Computed values

* TeS (P1), p-type conduction: r2SCAN+SOC (remark: The undoped crystal's own electrons and holes change the coefficient by 10 μV/K or more up to 10¹⁸ per cm³ at 900 K, and the second set's often at heavier doping and lower temperature too. Those values hang on the gap, and on giving electrons and holes the same relaxation time. r2SCAN usually makes a gap too narrow. HSE06 gives these bands a gap of 1.33 eV) Seebeck coefficient at 600 K (doping 1e+18 per cm³) 638 μV/K, Seebeck coefficient at 600 K (doping 1e+19 per cm³) 441 μV/K, Seebeck coefficient at 600 K (doping 1e+20 per cm³) 254 μV/K, Seebeck coefficient at 600 K (doping 1e+21 per cm³) 95 μV/K
* AuGaSe₂ (P4₂/m), p-type conduction: r2SCAN+SOC Seebeck coefficient at 600 K (doping 1e+18 per cm³) 619 μV/K, Seebeck coefficient at 600 K (doping 1e+19 per cm³) 421 μV/K, Seebeck coefficient at 600 K (doping 1e+20 per cm³) 231 μV/K, Seebeck coefficient at 600 K (doping 1e+21 per cm³) 84 μV/K
* Ca₂ZnWN₄ (Pmn2₁), p-type conduction: HSE06+SOC Seebeck coefficient at 600 K (doping 1e+18 per cm³) 823 μV/K, Seebeck coefficient at 600 K (doping 1e+19 per cm³) 625 μV/K, Seebeck coefficient at 600 K (doping 1e+20 per cm³) 427 μV/K, Seebeck coefficient at 600 K (doping 1e+21 per cm³) 232 μV/K
* SeS (C2), conduction electrons: r2SCAN+SOC Seebeck coefficient at 600 K (doping 1e+18 per cm³) -700 μV/K, Seebeck coefficient at 600 K (doping 1e+19 per cm³) -502 μV/K, Seebeck coefficient at 600 K (doping 1e+20 per cm³) -308 μV/K, Seebeck coefficient at 600 K (doping 1e+21 per cm³) -135 μV/K
* PdSe₆Br₂ (P1̄), conduction electrons: r2SCAN+SOC (remark: The undoped crystal's own electrons and holes change the coefficient by 10 μV/K or more up to 10¹⁹ per cm³ at 900 K, and the second set's often at heavier doping and lower temperature too. Those values hang on the gap, and on giving electrons and holes the same relaxation time. r2SCAN usually makes a gap too narrow. HSE06 gives these bands a gap of 1.60 eV) Seebeck coefficient at 600 K (doping 1e+18 per cm³) -717 μV/K, Seebeck coefficient at 600 K (doping 1e+19 per cm³) -520 μV/K, Seebeck coefficient at 600 K (doping 1e+20 per cm³) -323 μV/K, Seebeck coefficient at 600 K (doping 1e+21 per cm³) -129 μV/K
* V₂MoO₈ (Cmm2), p-type conduction: HSE06+SOC Seebeck coefficient at 600 K (doping 1e+18 per cm³) 728 μV/K, Seebeck coefficient at 600 K (doping 1e+19 per cm³) 530 μV/K, Seebeck coefficient at 600 K (doping 1e+20 per cm³) 332 μV/K, Seebeck coefficient at 600 K (doping 1e+21 per cm³) 139 μV/K
* SrGa₂SiO₆ (C2/c), p-type conduction: HSE06+SOC Seebeck coefficient at 600 K (doping 1e+18 per cm³) 709 μV/K, Seebeck coefficient at 600 K (doping 1e+19 per cm³) 511 μV/K, Seebeck coefficient at 600 K (doping 1e+20 per cm³) 315 μV/K, Seebeck coefficient at 600 K (doping 1e+21 per cm³) 136 μV/K
* NaInSe2 (R-3m), electrons: HSE06+SOC Seebeck coefficient at 600 K (doping 1e+18 per cm³) -554 μV/K, Seebeck coefficient at 600 K (doping 1e+19 per cm³) -357 μV/K, Seebeck coefficient at 600 K (doping 1e+20 per cm³) -174 μV/K, Seebeck coefficient at 600 K (doping 1e+21 per cm³) -53 μV/K
* ordered Ba₁.₅Sr₀.₅MgSi₂O₇ (Cm), conduction electrons: HSE06+SOC Seebeck coefficient at 600 K (doping 1e+18 per cm³) -484 μV/K, Seebeck coefficient at 600 K (doping 1e+19 per cm³) -289 μV/K, Seebeck coefficient at 600 K (doping 1e+20 per cm³) -117 μV/K
* LaSiP3 (P21/c), holes: r2SCAN+SOC (remark: The undoped crystal's own electrons and holes change the coefficient by 10 μV/K or more up to 10¹⁸ per cm³ at 900 K, and the second set's often at heavier doping and lower temperature too. Those values hang on the gap, and on giving electrons and holes the same relaxation time. r2SCAN usually makes a gap too narrow. HSE06 gives these bands a gap of 1.27 eV) Seebeck coefficient at 600 K (doping 1e+18 per cm³) 693 μV/K, Seebeck coefficient at 600 K (doping 1e+19 per cm³) 495 μV/K, Seebeck coefficient at 600 K (doping 1e+20 per cm³) 297 μV/K, Seebeck coefficient at 600 K (doping 1e+21 per cm³) 105 μV/K
* Sr6YGa(BO3)6 (R-3), holes: HSE06+SOC (remark: The holes are so heavy that they may hop rather than move in bands, which the calculation assumes) Seebeck coefficient at 600 K (doping 1e+18 per cm³) 854 μV/K, Seebeck coefficient at 600 K (doping 1e+19 per cm³) 656 μV/K, Seebeck coefficient at 600 K (doping 1e+20 per cm³) 457 μV/K, Seebeck coefficient at 600 K (doping 1e+21 per cm³) 258 μV/K
* Ag₂CdSiS₄ (I4̄2m), conduction electrons: HSE06+SOC Seebeck coefficient at 600 K (doping 1e+18 per cm³) -395 μV/K, Seebeck coefficient at 600 K (doping 1e+19 per cm³) -206 μV/K, Seebeck coefficient at 600 K (doping 1e+20 per cm³) -68 μV/K
* α-BeSO₄, p-type conduction: HSE06+SOC (remark: The holes are so heavy that they may hop rather than move in bands, which the calculation assumes) Seebeck coefficient at 600 K (doping 1e+18 per cm³) 909 μV/K, Seebeck coefficient at 600 K (doping 1e+19 per cm³) 711 μV/K, Seebeck coefficient at 600 K (doping 1e+20 per cm³) 512 μV/K, Seebeck coefficient at 600 K (doping 1e+21 per cm³) 314 μV/K
* α-Be₃N₂, p-type conduction: r2SCAN+SOC Seebeck coefficient at 600 K (doping 1e+18 per cm³) 735 μV/K, Seebeck coefficient at 600 K (doping 1e+19 per cm³) 537 μV/K, Seebeck coefficient at 600 K (doping 1e+20 per cm³) 340 μV/K, Seebeck coefficient at 600 K (doping 1e+21 per cm³) 154 μV/K
* Ba₄ZrO₆ (R3̄c), p-type conduction: HSE06+SOC Seebeck coefficient at 600 K (doping 1e+18 per cm³) 671 μV/K, Seebeck coefficient at 600 K (doping 1e+19 per cm³) 474 μV/K, Seebeck coefficient at 600 K (doping 1e+20 per cm³) 282 μV/K, Seebeck coefficient at 600 K (doping 1e+21 per cm³) 125 μV/K
* CaGaAlSe₄ (P4/nbm), conduction electrons: r2SCAN+SOC Seebeck coefficient at 600 K (doping 1e+18 per cm³) -546 μV/K, Seebeck coefficient at 600 K (doping 1e+19 per cm³) -355 μV/K, Seebeck coefficient at 600 K (doping 1e+20 per cm³) -200 μV/K, Seebeck coefficient at 600 K (doping 1e+21 per cm³) -87 μV/K
* Cs₂YbCl₄ (I4/mmm), conduction electrons: r2SCAN+SOC (remark: The undoped crystal's own electrons and holes change the coefficient by 10 μV/K or more up to 10¹⁹ per cm³ at 600 K and up to 10²⁰ at 900 K, and the second set's often at heavier doping and lower temperature too. Those values hang on the gap, and on giving electrons and holes the same relaxation time. r2SCAN usually makes a gap too narrow. HSE06 gives these bands a gap of 2.19 eV) Seebeck coefficient at 600 K (doping 1e+18 per cm³) -232 μV/K, Seebeck coefficient at 600 K (doping 1e+19 per cm³) -216 μV/K, Seebeck coefficient at 600 K (doping 1e+20 per cm³) -121 μV/K
* Hf2ZrNiPd3As4 (Pm), holes: HSE06+SOC Seebeck coefficient at 600 K (doping 1e+18 per cm³) -4 μV/K, Seebeck coefficient at 600 K (doping 1e+19 per cm³) -3 μV/K, Seebeck coefficient at 600 K (doping 1e+20 per cm³) 2 μV/K, Seebeck coefficient at 600 K (doping 1e+21 per cm³) 30 μV/K
* tetragonal HfH₂, conduction electrons: HSE06+SOC Seebeck coefficient at 600 K (doping 1e+18 per cm³) -10 μV/K, Seebeck coefficient at 600 K (doping 1e+19 per cm³) -11 μV/K, Seebeck coefficient at 600 K (doping 1e+20 per cm³) -11 μV/K, Seebeck coefficient at 600 K (doping 1e+21 per cm³) -13 μV/K
* BaGe4O9 (P321), electrons: r2SCAN+SOC Seebeck coefficient at 600 K (doping 1e+18 per cm³) -461 μV/K, Seebeck coefficient at 600 K (doping 1e+19 per cm³) -267 μV/K, Seebeck coefficient at 600 K (doping 1e+20 per cm³) -102 μV/K
* SrCaLaSbO₆ (Pc), conduction electrons: HSE06+SOC Seebeck coefficient at 600 K (doping 1e+18 per cm³) -499 μV/K, Seebeck coefficient at 600 K (doping 1e+19 per cm³) -304 μV/K, Seebeck coefficient at 600 K (doping 1e+20 per cm³) -130 μV/K, Seebeck coefficient at 600 K (doping 1e+21 per cm³) -52 μV/K
* Ca₄(CN₂)N₂ (Pnma), p-type conduction: HSE06+SOC Seebeck coefficient at 600 K (doping 1e+18 per cm³) 756 μV/K, Seebeck coefficient at 600 K (doping 1e+19 per cm³) 558 μV/K, Seebeck coefficient at 600 K (doping 1e+20 per cm³) 359 μV/K, Seebeck coefficient at 600 K (doping 1e+21 per cm³) 160 μV/K
* half-Heusler ScNiBi, conduction electrons: HSE06+SOC Seebeck coefficient at 600 K (doping 1e+18 per cm³) -12 μV/K, Seebeck coefficient at 600 K (doping 1e+19 per cm³) -91 μV/K, Seebeck coefficient at 600 K (doping 1e+20 per cm³) -248 μV/K, Seebeck coefficient at 600 K (doping 1e+21 per cm³) -97 μV/K
* LaAgTeS (R3̄m), p-type conduction: HSE06+SOC Seebeck coefficient at 600 K (doping 1e+18 per cm³) 568 μV/K, Seebeck coefficient at 600 K (doping 1e+19 per cm³) 370 μV/K, Seebeck coefficient at 600 K (doping 1e+20 per cm³) 182 μV/K, Seebeck coefficient at 600 K (doping 1e+21 per cm³) 73 μV/K